First-principles data

B3LYP-D4/C-PCM run on second intermediate in the aqueous cleavage of the Si-N bond of SiH-NH at a corner of the cage Si4(NH)6, whose other corners bear H (a cluster model of silicon nitride) by acid hydrolysis with H3O⁺, 3 further explicit waters, etchant at 1 mol/L, associative path; at this point: adduct (remark: a structure keeps a stray imaginary mode) finished: interatomic distance r(Si-N) for the bond to the departing group = 2.119 angstrom, length of the new Si-O bond = 1.853 angstrom, angle between the newly formed bond and the leaving-group bond = 170 degrees
B3LYP-D4/C-PCM run on the fifth transition state in the aqueous cleavage of the Si-N bond of SiF3-NHSiH3 (a cluster model of silicon nitride) by NH2OH (by its O), 3 further explicit waters, etchant at 1 mol/L, associative path; at this point: H transfer finished: interatomic distance r(Si-N) for the bond to the departing group = 1.968 angstrom, modulus of the imaginary frequency ω_i = 827 cm⁻¹
ωB97X-D3(BJ) run on gas-phase ligand exchange Si(CH3)3(N(CH3)2) + AlH3 → SiH(CH3)3 + AlH2(N(CH3)2) finished: Si–N interatomic distance for the bond that reacts in the first reactant = 1.74 angstrom, BO_Mayer(Si–N) of the reacting bond in reactant 1 = 1.07, Hirshfeld charge of Si in the first reactant = 0.41 e, length of the reacting Al–H bond in the second reactant = 1.59 angstrom, Al-H Mayer BO (reacting bond, reactant 2) = 0.95, q_Hirshfeld(Al) in reactant 2 = 0.49 e
B3LYP-D4/C-PCM run on third intermediate in the aqueous cleavage of the Si-N bond of SiF3-NHSiH3 (a cluster model of silicon nitride) by water (helped by NH3), 3 further explicit waters, etchant at 1 mol/L, associative path; at this point: adduct finished: interatomic distance r(Si-N) for the bond to the departing group = 1.965 angstrom, length of the new Si-O bond = 1.629 angstrom, angle between the newly formed bond and the leaving-group bond = 90 degrees
ωB97X-D3(BJ) run on product complex of the gas-phase reaction Si(CH3)3(NHSi(CH3)3) + Si(OH)3(Si(OH)3) → Si(CH3)3(Si(OH)3) + Si(CH3)3(NHSi(OH)3), singlet; second reactant: a molecular model of an oxygen vacancy, which is an Si-Si bond; surface modeled: silica finished: interatomic distance R(Si-N) for the bond cleaved during the reaction = 4.70 angstrom, MBO of the Si–N bond that breaks in the reaction = 0.00, d(Si–Si) of the breaking bond = 4.29 angstrom, Mayer bond index of the scissile Si–Si bond = 0.00, interatomic distance for the Si-Si bond made in the reaction = 2.33 angstrom, bond order (Mayer) of the Si-Si bond created by the reaction = 0.89
B3LYP-D4/C-PCM run on Si(NH2)F2–N(SiH3)2 molecule in water, reactant, before attack at the bond written as a dash finished: interatomic distance r(Si-N) for the bond to the departing group = 1.698 angstrom
B3LYP-D4/C-PCM run on fourth transition state in the aqueous cleavage of the Si-N bond of Si(NH2)3-NHSi(CH3)3 (a cluster model of SiCN) by water, 3 further explicit waters, in pure water, associative path; at this point: Si-N breaks finished: interatomic distance r(Si-N) for the bond to the departing group = 2.558 angstrom, modulus of the imaginary frequency ω_i = 88 cm⁻¹
B3LYP-D4/C-PCM run on third transition state in the aqueous cleavage of the Si-N bond of Si(NH2)2-NH in the ring Si(NH2)2NH(SiH2NH) (a cluster model of silicon nitride) by F⁻, 3 further explicit waters, etchant at 1 mol/L, associative path; at this point: Si-N breaks and H transfer finished: interatomic distance r(Si-N) for the bond to the departing group = 2.192 angstrom, modulus of the imaginary frequency ω_i = 890 cm⁻¹
B3LYP-D4/C-PCM run on third transition state in the aqueous cleavage of the Si-N bond of Si(SiH3)(NH2)2-NHSiH3 (a cluster model of silicon-rich nitride) by HF, 3 further explicit waters, etchant at 1 mol/L, associative path; at this point: Si-O forms finished: interatomic distance r(Si-N) for the bond to the departing group = 1.745 angstrom, modulus of the imaginary frequency ω_i = 115 cm⁻¹, bond-forming Si–O distance = 2.663 angstrom, ∠(forming bond, bond to LG) = 173 degrees
B3LYP-D4/C-PCM run on first transition state for cleavage of the Si-N bond in the silicon nitride cluster model Si(NH2)2F-NHSiH3 by aqueous OH⁻, 1 further explicit water, etchant at 1 mol/L, associative path; at this point: Si-O forms finished: interatomic distance r(Si-N) for the bond to the departing group = 1.722 angstrom, modulus of the imaginary frequency ω_i = 141 cm⁻¹, bond-forming Si–O distance = 2.655 angstrom, ∠(forming bond, bond to LG) = 84 degrees
B3LYP-D4/C-PCM run on the fourth intermediate in the aqueous cleavage of the Si-N bond of Si(NH2)2(OH)-NHSiH3 (a cluster model of silicon nitride) by acid hydrolysis with H3O⁺, 3 further explicit waters, etchant at 1 mol/L, associative path; at this point: adduct finished: interatomic distance r(Si-N) for the bond to the departing group = 1.987 angstrom
B3LYP-D4/C-PCM run on TS2 of Si-N scission by HF(aq) (silicon nitride modeled as the cluster Si(NHSiH3)(NH2)2-NHSiH3), 3 further explicit waters, etchant at 1 mol/L, associative path; at this point: 2 H transfers finished: interatomic distance r(Si-N) for the bond to the departing group = 1.864 angstrom, modulus of the imaginary frequency ω_i = 894 cm⁻¹